Simulation summary

VHf₃N [Pm-3m, cubic], on the lattice of Hf3TiN; PBEsol; density of states within about 0.2 eV of the Fermi energy: 0.795 states/eV per atom; largest single-site spin moment (m_max): 0.000 Bohr magnetons
Sn₂Al₃PtY₃ [P-62m, hexagonal], on the lattice of Y3CoAl3Sn2; optB88-vdW; density of states within about 0.2 eV of the Fermi energy: 0.520 states/eV per atom
D022 Ni₃W; rev-vdW-DF2; density of states within about 0.2 eV of the Fermi energy: 0.705 states/eV per atom; average Fermi velocity: 3.067 10⁵ m/s
V₂Zr₂CN₃ [Pm, monoclinic]; PBEsol; density of states within about 0.2 eV of the Fermi energy: 0.374 states/eV per atom; modulus of rigidity (Hill average): 167.5 GPa; Hill Young's modulus EH: 415.6 GPa; ν_VRH: 0.240; polycrystalline longitudinal sound velocity: 8.474 km/s; transverse wave speed cT in a polycrystalline solid: 4.954 km/s
TaTiC [Pmmn]; HSE06; density of states within about 0.2 eV of the Fermi energy: 0.448 states/eV per atom
PtFe₇ [Im-3m, cubic]; PBEsol; density of states within about 0.2 eV of the Fermi energy: 0.660 states/eV per atom; spin polarisation of the electronic states near the Fermi level: -14.17 %; modulus of rigidity (Hill average): 93.58 GPa; Hill Young's modulus EH: 243.2 GPa; c11: 276.1 GPa; c12: 165.2 GPa
AlAgMg₄ [I422, tetragonal]; r2SCAN; density of states within about 0.2 eV of the Fermi energy: 0.377 states/eV per atom; Drude ħω_p (rms average over x, y and z): 6.274 eV; in-plane Drude plasma frequency: 6.386 eV; ħω_p,c: 6.043 eV; bulk resistivity × MFP, directional mean: 12.26 10⁻¹⁶ Ω m²; basal-plane ρλ: 11.56 10⁻¹⁶ Ω m²
palladium monogermanide [P2₁3, cubic]; r2SCAN; density of states within about 0.2 eV of the Fermi energy: 0.310 states/eV per atom
CoZn₂MnSe₄ [P-42m, tetragonal], -0.75% uniaxial strain along [001]; AM05; density of states within about 0.2 eV of the Fermi energy: 0.756 states/eV per atom; spin polarisation of the electronic states near the Fermi level: -10.99 %; largest single-site spin moment (m_max): 3.974 Bohr magnetons
V₂RbCsP₄ [F-43m, cubic]; HSE06; density of states within about 0.2 eV of the Fermi energy: 0.354 states/eV per atom
Ru₆HfTa [P4/mmm, tetragonal]; HSE06; density of states within about 0.2 eV of the Fermi energy: 0.937 states/eV per atom
Mg₅C [R-3m, rhombohedral]; optPBE-vdW; density of states within about 0.2 eV of the Fermi energy: 0.489 states/eV per atom
ZrTiTe4 [P2/m]; optB88-vdW (remark: doubtful); density of states within about 0.2 eV of the Fermi energy: 0.375 states/eV per atom
TaHf₃N₄ [Pmm2, orthorhombic], +1.5% uniaxial strain along [100]; TASK; density of states within about 0.2 eV of the Fermi energy: 0.287 states/eV per atom
Rh₂LaB₂O [I4/mmm, tetragonal], +3% shear strain between [110] and [001]; rev-vdW-DF2; density of states within about 0.2 eV of the Fermi energy: 0.346 states/eV per atom; total energy per atom referenced to zero strain: 3.341 meV atom⁻¹; σ_shear: 2.769 GPa
SnScMg₂ [P4/mmm, tetragonal], at 4 GPa; LAK; density of states within about 0.2 eV of the Fermi energy: 0.323 states/eV per atom; average Fermi velocity: 7.298 10⁵ m/s